DFT results

1. bare Cu(111) versus amorphous SiO2 with 4.1 OH per nm², initial uptake of (cyclopentadienyl)tris(dimethylamido)hafnium after the inhibitor methanesulfonic acid (100 Pa; a full layer wherever it stays), precursor at 10 Pa: transition-state theory on optB88-vdW//r2SCAN+rVV10 (no better than guessing on published processes) (remark: r2SCAN+rVV10 missed its lab check on sticking probabilities; first steps on ideal surfaces, not a film's selectivity; one patch of a glass that a learned potential made; the limits are for a further step that takes 1 s or no time; the slab has a lower form; this approach missed its lab check on selectivity; uptake on Cu(111) is rough; uptake on SiO2 is rough) lower limit of the common logarithm of the Cu(111)-to-SiO2 uptake-rate ratio at 150 °C -1.6, lower limit of the common logarithm of the Cu(111)-to-SiO2 uptake-rate ratio at 250 °C -0.8, upper bound on log10 of the uptake-rate ratio, Cu(111) to SiO2, at 150 °C 8.8, upper bound on log10 of the uptake-rate ratio, Cu(111) to SiO2, at 250 °C 7.6